{"compound": "Ti2La2SiO9", "space_group": "C2/m", "system": "(11-2)-oriented surface, O termination above O and 2 O", "method": "DFT-r2SCAN", "occupied surface-state energy referenced to the valence band top [eV]": 0.35, "mean tensile surface stress (τ11 + τ22)/2 [N/m]": 1.7}
{"compound": "BeCu2SiS4", "space_group": "I-42m", "system": "Be_Si defect", "method": "DFT-HSE06", "(0/-) defect level above the top of the valence band [eV]": 0.45, "(0/-) defect level below the bottom of the conduction band [eV]": 2.26, "(-/2-) defect level above the top of the valence band [eV]": 0.83, "(-/2-) defect level below the bottom of the conduction band [eV]": 1.88}
{"compound": "delta-tungsten mononitride", "system": "(0001)-oriented surface, half a layer of N termination above W", "method": "DFT-r2SCAN", "γ_surf [J/m2]": 0.9}
{"compound": "β-gallium oxide", "space_group": "C2/m", "system": "Fe_Ga-H_i pair", "method": "DFT-HSE06", "net spin moment at charge +2 [Bohr magnetons]": 4, "net spin moment at charge +1 [Bohr magnetons]": 5, "net spin moment at charge 0 [Bohr magnetons]": 4}
{"compound": "Pt3Pb2Se2", "space_group": "Cmcm", "system": "(010) surface, ending in PtSe2 over Pb", "method": "DFT-r2SCAN", "γ_surf [J/m2]": 0.3}
{"compound": "bromellite (beryllium oxide)", "system": "V_O-V_O pair", "method": "PBE0", "(2+/+) defect level above the top of the valence band [eV]": 4.38, "(+/0) defect level above the top of the valence band [eV]": 4.53, "(0/-) defect level above the top of the valence band [eV]": 8.19, "(-/2-) defect level above the top of the valence band [eV]": 8.34}
{"compound": "Dy2Sn2O7", "space_group": "Fd-3m", "system": "(311) surface, ending in half a plane of O over 2 Dy (out of Dy3Sn), 2 O, O, half a plane of O and O and, on the other side, ending in half a plane of O over DySn (out of Dy3Sn), half a plane of O and O", "method": "DFT-r2SCAN", "surface energy averaged over both terminations [J/m2]": 2.00, "mean surface stress (fxx + fyy)/2 (tension positive) [N/m]": 0.4}
{"compound": "α-Bi2O3", "space_group": "P21/c", "system": "C on O's site, site 4e at 0.28 0.2 0.21", "method": "r²SCAN with HSE06 band edges", "remark": "further charges may be stable", "emission FWHM at 300 K for electron capture in charge state -1 [eV]": 0.48}